When low quartz (silicon dioxide) (-1.6% (0001) biaxial strain) is calculated with PET-OMat-S (machine-learned potential), the ΔE vs. the undeformed cell is 2.068 meV per atom and the mean biaxial stress (tension positive) is -1.581 GPa.